Computed values

PET-OMAD-S (machine-learned potential) gives HgGePAs (space group I212121) a wavenumber of the lowest-lying optical phonon at the Brillouin zone centre (negative if imaginary) of 25.72 cm-1, a Tr(κL)/3 at 300 K of 1.998 W/mK and an average lattice thermal conductivity of the isotopically pure crystal at 300 K of 2.010 W/mK.

OFR2 predicts that YNi2Si2 (space group I4/mmm) (+1% biaxial strain in the (110) plane) has a calculated bandgap energy of 0.0 eV.

r²SCAN predicts that Ba3Y4O9 (space group R-3) has a CBM effective mass of 0.50 m₀.

HSE gives Cs2Na2Mg4SbAs3 (space group I4mm) (-3.6% biaxial strain in the (001) plane) a calculated bandgap energy of 1.4 eV.

HSE gives Ca3Mg3La4 (space group P2/m) a calculated bandgap energy of 0.0 eV.

r2SCANh gives silver selenide (space group Pnma) (remark: doubtful) a calculated bandgap energy of 0.4 eV. Experimentally, Ag2Se (β, orthorhombic, P212121) has a band gap of 0.15 eV (bulk).

HSE06+D3(BJ) predicts that HfSnPtSe6 (space group R3) has a calculated direct gap Eg,dir of 1.767 eV, a harmonic average of the effective mass of holes over crystal directions of 0.388 m₀, a C11 of 1.12 GPa, a C12 of 144.8 GPa, a C13 of 21.09 GPa and a C33 of 41.46 GPa.

LDA gives In2SeBr4 (space group I4/mmm) an ω_max(Γ) of the simulation cell of 176.8 cm-1.

PET-OMat-S (machine-learned potential) predicts that KRb3Sr4Bi3As (space group I4mm) has a formation energy from the elements of -0.7 eV atom⁻¹.

MS2 predicts that SrRu2Ga3 (space group P6/mmm) (in the CaRu2Ga3 lattice) has a calculated bandgap energy of 0.0 eV.

GGA-PBEsol gives LiSr2AsO (space group P4/mmm) (remark: without LO-TO splitting) an ω_max(Γ) of 327 cm-1.

SevenNet-l3i5 (machine-learned potential) predicts that MAX-phase Ta2GaC (ε_biax = -1.2% in the (0001) plane) has an E(ε) − E(0) of 2.965 meV atom⁻¹ and an average in-plane stress (tensile positive) of -2.775 GPa.

GGA-PBEsol gives In5NP4 (space group R3m) (uniaxial strain ε = -3% along [0001]) a calculated bandgap energy of 0.0 eV.

GGA-PBEsol gives FePdCu2 (space group P4mm) (uniaxial strain ε = -1% along [100]) a density of states within about 0.2 eV of the Fermi energy of 0.600 states/eV per atom, a Fermi-surface average of vF of 4.364 10⁵ m/s, a spin polarization near the Fermi level of -42.60 %, a largest on-site spin moment of 2.739 μB, an E(ε) − E(0) of 0.654 meV atom⁻¹ and a uniaxial stress (tension positive) of -1.829 GPa.

PBEsol+SOC predicts that MgFeF6 (space group R-3) has a density of states within about 0.2 eV of the Fermi energy of 0.620 states/eV per atom, a largest on-site spin moment of 3.245 μB and a largest magnitude of the atomic orbital moment μL of 0.004 μB.

LDA predicts that OsInOCl4 (space group C2/m) has a volume of 20 Å^3/atom.